First-principles data

- elementary step Si2H6* → 2 SiH3* on TiSi(210) with Si termination (indexed with b < c < a): optB88-vdW//rev-vdW-DF2 (remark: the same calculation in rev-vdW-DF2 missed its lab check) E_TS − E(gas-phase reactant) -1.26 eV
- amorphous Si3N4 with F and NH surface densities of 4.3 and 4.3 nm⁻², respectively, reaction HfCp(NMe2)3 → Hf(C5H5)(NMe2)2* + NMe2* (opening one of the surface's Si-N bonds; HfCp(NMe2)3 = (cyclopentadienyl)tris(dimethylamido)hafnium), 1.16 nm² cell, gas at 10 Pa: transition-state theory on optB88-vdW//r2SCAN+rVV10 (remark: r2SCAN+rVV10 missed its lab check on sticking probabilities; a higher saddle may lie on the way; crowded by its periodic images; its edge-sharing tetrahedra may be unusually reactive; one patch of a glass that a learned potential made; the adsorbed molecule has a nearly broken bond; the product can fall back, so it assumes a further step that takes 1 s; the saddle covers only part of the step; the slab has a lower form; with estimated vibrations) log10 of the net rate per site in s⁻¹ at 150 °C, ignoring competing reactions -4.2, log10 of the net rate per site in s⁻¹ at 250 °C, ignoring competing reactions -7.0, log10 of the net rate per site in s⁻¹ at 350 °C, ignoring competing reactions -8.9, log10 of the net rate per site in s⁻¹ at 450 °C, ignoring competing reactions -10.3
- CaHg2 [No. 191], r2SCAN structure: r²SCAN average Fermi velocity 8.85 ×10⁵ m/s
- ZrO2 with the monoclinic P21/c structure, Cd acceptors on 3.12% of the cation sublattice, O-site vacancies (1.56%) providing charge compensation, stress-free, one quasi-random Zr31CdO63 cell: GGA-PBEsol mean static k value at fixed strain 20.4, lowest principal low-frequency permittivity at constant strain, electronic plus ionic 16.9, intermediate principal clamped static permittivity ε^S 21.5, largest principal static relative permittivity ε^S 22.9
- nitrogen substituting for oxygen in amorphous indium gallium oxide with In:Ga = 3:1, at an O site originally bonded to In at 2.06 Å, In at 2.07 Å, In at 2.10 Å: r²SCAN (remark: a learned potential made the glass; not checked against measurements, and a related check on crystals missed; a single hole may be bound too weakly; one site in one model) (+1/0) CTL below the CBM 0.41 eV, (+1/0) CTL above the VBM 0.89 eV
- amorphous HfO2 with 6.7 F per nm², reaction Hf(hfac)4* → Hf vacancy + Hf(hfac)4(g) at a top Hf atom (originally bonded to 5 F and 1 O), 1.19 nm² cell: HSE06-D3(BJ)//r2SCAN+rVV10 (remark: not checked against measurements; a state may be metastable; crowded by its periodic images; one patch of a glass that a learned potential made; the surface is metastable, as it has a lower form) energy change on desorption of the etch product 2.41 eV
- the reaction SiBr2I* → SiBrI* + Br* on Si-terminated C49-TiSi2(021) (axes a < c < b): harmonic transition-state theory on r2SCAN+rVV10//rev-vdW-DF2 (remark: the same calculation in rev-vdW-DF2 missed its lab check on barriers; the surface itself rearranges; a bond is so stretched that an adsorbate may be little more than its pieces; the barrier may be far too high, as the path may not begin at the reactant's lowest pose) log₁₀ of the forward rate constant k_f (s⁻¹) at 200 °C 6.2, log₁₀ of the forward rate constant k_f (s⁻¹) at 300 °C 7.4, log₁₀ of the forward rate constant k_f (s⁻¹) at 400 °C 8.2
- aqueous-phase deprotonation [In(C6H5O2)(H2O)5]²⁺ → [In(C6H4O2)(H2O)4]⁺ + H⁺ + H2O, ligand, in any protonation state: catecholate: PBE0-D3(BJ)/SMD//B3LYP-D4 with no outer waters and a literature proton hydration energy (remark: the same calculation in ωB97M-V/SMD missed its lab check; the method's mean absolute error on like measurements is 4.1 log units) pK_a at 25 °C -2.1
- the gas-phase dissociative ionization e⁻ + InCl3(AsH3) → InCl3 + AsH3⁺ + 2 e⁻: r2SCAN-D4//ωB97X-D3(BJ) (remark: not checked against measurements) thermochemical threshold at 0 K 10.30 eV
- nitrided SiO2 on the (11-20) face of 4H-SiC, C atom (bonded to 1 H at 1.10 Å and 3 Si at 1.87 Å; 0.7 Å into the 4H-SiC from the interface) in a stack: HSE06 ΔSCF (remark: atoms' shifts narrowly missed their lab check; one small model of the interface) E_B − ⟨E_B⟩ for C 1s (average taken inside the 4H-SiC) 0.44 eV
- amorphous InGaZnO4 (cooled at 3 K/ps), O atom (bonded to 1 In, 2 Ga and 1 Zn; 3.49 Å from the defect) at interstitial H (charge -1; as a hydroxyl; nearest metals Zn at 2.2 Å, In at 2.6 Å, Ga at 2.6 Å, In at 2.7 Å and In at 2.8 Å): HSE06 on r2SCAN geometries (remark: such values missed their lab check; a learned potential made the glass; metals trap two of the electrons, and in HSE06 such forms are almost never as stable as charge +1; includes a lasting rearrangement of the glass; the sign means little, as η is near 1) ¹⁷O quadrupole coupling constant (C_Q) -3.35 MHz
- clean tungsten (110) surface, reaction MoCl5 → MoCl4* + Cl* at a full inhibitor layer of butylamine (bound by BuNH2 → C4H10N* + ½ H2; 6.1 per nm²), 1.48 nm² cell, gas at 10 Pa: transition-state theory on rev-vdW-DF2//r2SCAN+rVV10 (remark: not checked against measurements; each molecule is taken to wait as the bound ion; from a constrained structure, not a true saddle; the adsorbed precursor is ionized, so this holds only at about one per cell; the top may be a constrained point on the way into the layer; with estimated vibrations) log10 of the first-order rate constant for reaction of the adsorbed species, in s⁻¹, at 400 °C -11.6
- CN adsorbate on a hydroxylated α-Al2O3(0001) surface with a bridging OH coverage of 15.3 per nm², coverage 0.73 per nm², intact: RPBE-D3//r2SCAN+rVV10 (remark: not checked against measurements) ΔE_ads (negative means binding) -1.10 eV
- lone Co adatom on a suspended h-BN sheet, one layer thick, with a tetravacancy of one N and its three neighbours, its 6 edge atoms replaced by O, where it lands, in a periodic sheet of 68 atoms: r2SCAN+rVV10 HOMO level, with the atom-side vacuum level as zero -3.29 eV, LUMO level, with the atom-side vacuum level as zero -1.81 eV
- a shorted capacitor of wurtzite Al0.67Sc0.33N (0001) between Al(111) electrodes, 8 cation planes thick, ordered alloy with zigzag chains of the rarer cation, fcc Al strained to fit the film, abrupt single-domain model, with 2/3 N added for each outermost cation at its top interface, polarized away from the top interface: RPBE on r2SCAN+rVV10 geometries (remark: not checked against measurements; an electrode reconstructed; an electrode reconstructed in the reference capacitor) ΔΦ_Bn (top interface, vs. stoichiometric interface) 0.00 eV
- gaseous TiF4(AsH3)⁺, doublet, in loosely held pieces, cation of: (arsine)tetrafluorotitanium: ωB97X-D3(BJ) vibrational zero-point energy 0.912 eV
- bare Cu(111) substrate, ordered monolayer of the phosphonic acid C12H27O3P (R-PO(OH)2 → RPO3H* + ½ H2, R = dodecyl), 5.21 molecules per nm², 2 per cell: rev-vdW-DF2 N_gauche in the tails 0 per cell, mean number of surface anchoring bonds 2.5 per molecule, mean bond length between adsorbate O and surface Cu 2.08 Å
- an extra Cu atom in amorphous MgSiO3, charge 0, mean over cells' lowest sites: r²SCAN (remark: this method missed its lab check; a learned potential made the glass) nearest-neighbor distance of Cu 1.96 Å
- AlN(10-10) with each surface Al terminated by one F and each surface N by one H, etch step *Al + *NH + HCl(g) + H2O(g) → *Al-Cl + *NH-H + H2O(g) (HCl splitting its H-Cl bond over Al and NH, with H2O as the proton's relay), 0.93 nm² cell: r2SCAN+rVV10 Al-Cl distance at the transition state (a bond that the reaction forms) 2.29 Å, O-H distance at the transition state (a bond that the reaction forms) 0.97 Å, N-H distance at the transition state (a bond that the reaction forms) 1.05 Å, scissile Cl–H bond length in the transition structure 2.57 Å, scissile O–H bond length in the transition structure 1.79 Å
- NH2 adsorbed at the fluorinated (-111) face of monoclinic ZrO2, 18.0 F per square nanometre, coverage 0.75 per nm², intact: r2SCAN+rVV10 (remark: the surface is metastable, as it has a lower form) shortest N-Zr bond length between adsorbate and surface 2.38 Å, largest N-H bond length change upon adsorption -0.006 Å
- Nb6Zn7 [No. 166], r2SCAN structure: GGA-PBEsol resistivity–mean free path product for transport along a, constant-λ approximation 32.8 ×10⁻¹⁶ Ω m², (ρ₀λ)_c, constant mean free path 24.0 ×10⁻¹⁶ Ω m², ratio λ/⟨σ⟩ of mean free path to direction-averaged conductivity (constant λ) 29.2 ×10⁻¹⁶ Ω m²
- ZnO, Be_Zn defect, neutral, 1e20 defects/cm³: HSE06 (partly with r2SCAN force constants) + T-matrix and Boltzmann transport (remark: the same calculation in r2SCAN missed its lab check) lattice thermal conductivity perpendicular to the c axis at 300 K 43.7 W/m-K, κ_L ∥ c at 300 K 45.5 W/m-K
- diamond-cubic Ge [Fd-3m], C on Ge's site next to interstitial H, net spin 1 μB at charge 0 and 0 μB at charge -1, in a metastable form at charge 0: DD-r2SCAN (remark: it has rearranged away from the named sites; from an extrapolated curve; such barriers missed their lab check, and real ones can be far lower) classical electron-capture energy barrier from the crossing of the configuration-coordinate curves, initial charge 0 0.06 eV, Marcus barrier height for electron trapping at the defect with charge 0 0.11 eV, classical barrier for hole capture at charge state -1 (configuration-coordinate diagram) 0.02 eV, activation barrier for capture of a hole at charge -1, Marcus model 0.03 eV
- an isolated pair of neutral Ni and Ge atoms, lowest electronic state found, classical scattering by the repulsive part of the potential, by centre-of-mass energy: scalar-relativistic MP2 (remark: not checked against measurements; less sure, as one determinant describes the pair poorly; far from CCSD(T), as second order isn't enough) transport cross section at 100 eV 3.53 Å², transport cross section at 300 eV 2.28 Å²